DFT results

When S bound to the Co vacancy in CoSi (P2_13) (S coordinated by 3 Co and 5 Si, vacancy formation energy included, S from H2S releasing H2, removed Co referenced to elemental Co) is calculated with r2SCAN+rVV10 on rescaled r2SCAN geometries (remark: not checked against measurements), the solution energy (without zero-point energy) is 5.16 eV and the solution energy (with zero-point energy from r2SCAN) is 5.08 eV. We ran r2SCAN on r2SCAN+rVV10 geometries on one N2 molecule in non-crystalline Hf2Si2O5N2 (most stable location in one simulation box, center-to-nearest-atom distance in undisturbed glass: 2.42 Å, shortest contact: N···O 2.57 Å) (remark: not checked against measurements; a learned potential made the glass) and found that its solution energy (from the free gas, negative if bound) is 0.60 eV. When a F interstitial defect in IrSi (Pnma) (lowest-energy site, kick-out configuration with F on the Si site, F coordinated by 1 Si and 1 Ir, host Si displaced from lattice sites, F referenced to F2 gas) is calculated with r2SCAN (remark: not checked against measurements), the solution energy (without zero-point energy) is 0.46 eV and the solution energy (with zero-point energy) is 0.49 eV. We ran r2SCAN on r2SCAN+rVV10 geometries on one N2 molecule in amorphous Nb2O5 (at one cell's lowest site, centred 2.77 Å from the nearest atom of the undisturbed glass, closest contact N to Nb 2.60 Å) (remark: not checked against measurements; a learned potential made the glass) and found that its solution energy (from the free gas, negative if bound) is -0.15 eV. We ran r2SCAN on I bound to the Ti vacancy in Al3Ti (I4/mmm) (3 Ti and 9 Al neighbouring I, after migration of one Al from its own sublattice to that of Ti, energy to create the vacancy included, I supplied by HI liberating H2, Ti removed to a pure Ti reservoir) (remark: not checked against measurements) and found that its solution energy (without zero-point energy) is 4.79 eV and its solution energy (with zero-point energy) is 4.81 eV. We ran r2SCAN on r2SCAN+rVV10 geometries on one Kr atom in non-crystalline GeS2 (most stable location in one simulation box, center-to-nearest-atom distance in undisturbed glass: 2.97 Å, shortest contact: Kr···S 3.50 Å) (remark: not checked against measurements; a learned potential made the glass) and found that its solution energy (from the free gas, negative if bound) is 0.19 eV. We ran r2SCAN on an extra Mn atom in OSG (SiCOH) with a methyl group on every Si (charge state 0, ground-state site in each structural model, averaged over models) (remark: not checked against measurements; the glass is a bond-switching model) and found that its solution energy (against bulk Mn) is 2.19 eV and its solution energy (against a free Mn atom) is -1.03 eV. When Mo-site Os in MoSi2 (I4/mmm) is calculated with RPBE on r2SCAN geometries (remark: not checked against measurements; may not be converged with the cell's size), the solution energy (against bulk Os and bulk Mo) is 0.85 eV. When Ta-site Cd in CTa (Fm-3m) (Δμ_i ≤ 0 and vacancy E_f ≥ 0 as the only bounds on the rich limits, no limits from other compounds) is calculated with optB86b-vdW on r2SCAN geometries (remark: not checked against measurements), the solution energy (Ta-rich, Cd from bulk Cd) is 4.51 eV and the solution energy (C-rich, Cd from bulk Cd) is 3.92 eV. We ran r2SCAN+rVV10 on rescaled r2SCAN geometries on I trapped at a vacancy of Si in RhSi (Pnma) (I next to 6 Rh and 4 Si, including the vacancy's formation, I taken from I2 gas, removed Si referred to the pure element) (remark: not checked against measurements) and found that its solution energy (without zero-point energy) is 3.53 eV and its solution energy (with zero-point energy from r2SCAN) is 3.56 eV. We ran r2SCAN on H bound to the B vacancy in B2Hf (P6/mmm) (hydrogen uptake from gaseous H2 at a site bordered by 1 B, counting the cost of creating the vacancy by moving one B to its elemental phase) (remark: not checked against measurements) and found that its solution energy (without zero-point energy) is 2.68 eV and its solution energy (with zero-point energy) is 2.73 eV. When N-site Cd in NW (Pm-3m) (Δμ_i ≤ 0 and vacancy E_f ≥ 0 as the only bounds on the rich limits, no limits from other compounds) is calculated with PBEsol on r2SCAN geometries (remark: not checked against measurements), the solution energy (W-rich, Cd from bulk Cd) is 4.44 eV and the solution energy (N-rich, Cd from bulk Cd) is 5.54 eV. When Ir-site Ag in AlIr (Pm-3m) is calculated with optB86b-vdW on r2SCAN geometries (remark: not checked against measurements), the solution energy (against bulk Ag and bulk Ir) is 2.14 eV. When substitutional Be in W (Im-3m) is calculated with PBEsol on r2SCAN geometries (remark: not checked against measurements), the solution energy (against bulk Be) is 1.06 eV. When a-SiOₓ, x = 1.75, with a single Mg interstitial (q = +2, midgap Fermi level, mean over the most stable site in each supercell) is calculated with PBEsol on r2SCAN geometries (remark: not checked against measurements; the glass is a bond-switching model), the solution energy (against bulk Mg) is 1.30 eV and the solution energy (against a free Mg atom) is -0.41 eV. When a single Rh impurity atom in glassy SiO2 with 1 OH group to 6 Si (charge state 0, ground-state site in each structural model, averaged over models) is calculated with r2SCAN+rVV10 on r2SCAN geometries (remark: not checked against measurements; the glass is a bond-switching model), the solution energy (against bulk Rh) is 3.20 eV and the solution energy (against a free Rh atom) is -2.59 eV. When substitutional Y in Zr (P6_3/mmc) is calculated with r2SCAN (remark: not checked against measurements), the solution energy (against bulk Y) is 0.27 eV. When W-site Pt in CW (P-6m2) is calculated with PBEsol on r2SCAN geometries (remark: not checked against measurements), the solution energy (against bulk Pt and bulk W) is 3.26 eV. We ran r2SCAN+rVV10 on rescaled r2SCAN geometries on an O interstitial defect in MoN (Pnma) (ground-state site, kick-out geometry with O on the N site, O neighbors: 6 Mo and 4 N, matrix N shifted off-lattice, O source gas: O2) (remark: not checked against measurements; the defect's cell may have distorted, which slightly raises its energy; the lowest interstitial has a host atom off its site, which may take a high barrier to reach; in the undisturbed crystal it would dissolve less, bind to vacancies much more strongly and perhaps move faster) and found that its solution energy (without zero-point energy) is 0.84 eV and its solution energy (with zero-point energy from r2SCAN) is 0.85 eV. When Ti-site Mg in SiTi (Pnma) is calculated with RPBE on r2SCAN geometries (remark: not checked against measurements), the solution energy (against bulk Mg and bulk Ti) is 2.26 eV. We ran RPBE on rescaled r2SCAN geometries on a P interstitial defect in Al3Ru2 (I4/mmm) (energetically preferred site, P with 2 Al and 4 Ru neighbors, referenced to P2 gas) (remark: not checked against measurements) and found that its solution energy (without zero-point energy) is 1.61 eV and its solution energy (with zero-point energy from r2SCAN) is 1.67 eV. When a F interstitial defect in CoSi2 (Fm-3m) (lowest-energy site, F referenced to HF with H2 as by-product) is calculated with r2SCAN+rVV10 on rescaled r2SCAN geometries (remark: not checked against measurements), the solution energy (without zero-point energy) is 2.02 eV and the solution energy (with zero-point energy from r2SCAN) is 1.95 eV. When Ir interstitial in a-LaAlO3 (q = +3, midgap Fermi level, mean over the most stable site in each supercell) is calculated with r2SCAN (remark: not checked against measurements; a learned potential made the glass), the solution energy (against bulk Ir) is 4.18 eV and the solution energy (against a free Ir atom) is -2.92 eV. When Ga on Al's site in Ni2Al3 (P-3m1) (the lowest of the inequivalent sites) is calculated with r2SCAN (remark: not checked against measurements), the solution energy (against bulk Ga and bulk Al) is 0.30 eV. When interstitial Br in AuAl2 (Fm-3m) (most stable site, Br next to 4 Al and 1 Au, host Au displaced off the lattice sites, Br taken from Br2 gas) is calculated with RPBE on rescaled r2SCAN geometries (remark: not checked against measurements; the lowest interstitial has a host atom off its site, which may take a high barrier to reach; in the undisturbed crystal it would dissolve less, bind to vacancies much more strongly and perhaps move faster), the solution energy (without zero-point energy) is 3.17 eV and the solution energy (with zero-point energy from r2SCAN) is 3.18 eV. We ran RPBE on r2SCAN geometries on In interstitial in a-WSi2 (seeded in the largest open-volume sites and relaxed, site-averaged) (remark: not checked against measurements; a learned potential made the glass) and found that its solution energy (against bulk In) is 1.38 eV. We ran PBEsol on r2SCAN geometries on Be on Pd's site in Pd2Si (P-62m) (the lowest of the inequivalent sites, rich limits set by the pure elements or spontaneous vacancies, ignoring other compounds) (remark: not checked against measurements) and found that its solution energy (Pd-rich, Be from bulk Be) is 1.13 eV and its solution energy (Si-rich, Be from bulk Be) is -0.02 eV. We ran r2SCAN on Mo-site Be in MoP (P-6m2) (Δμ_i ≤ 0 and vacancy E_f ≥ 0 as the only bounds on the rich limits, no limits from other compounds) (remark: not checked against measurements) and found that its solution energy (Mo-rich, Be from bulk Be) is 2.76 eV and its solution energy (P-rich, Be from bulk Be) is 1.34 eV. When Zr-site Fe in CZr (Fm-3m) is calculated with r2SCAN (remark: not checked against measurements), the solution energy (against bulk Fe and bulk Zr) is 5.23 eV. We ran RPBE on r2SCAN geometries on Hf-site Ga in CHf (Fm-3m) (Δμ_i ≤ 0 and vacancy E_f ≥ 0 as the only bounds on the rich limits, no limits from other compounds) (remark: not checked against measurements) and found that its solution energy (Hf-rich, Ga from bulk Ga) is 4.88 eV and its solution energy (C-rich, Ga from bulk Ga) is 3.76 eV. We ran r2SCAN on Sb interstitial in a-TaB2 (seeded in the largest open-volume sites and relaxed, site-averaged) (remark: not checked against measurements; a learned potential made the glass) and found that its solution energy (against bulk Sb) is 3.90 eV. When a Sn interstitial defect in N6Ta5 (P6_3/mcm) is calculated with RPBE on r2SCAN geometries (remark: not checked against measurements; it pushes an atom of Ta off its site), the solution energy (against bulk Sn) is 6.13 eV.